Computed values

Within PET-OMat-S (machine-learned potential), barium nitridoborate (P212121, #19) is found to have a formation energy of -1.06 eV/atom. Within r2SCAN, Co2NiAl4 (Cm) is found to have a formation energy of -0.45 eV/atom.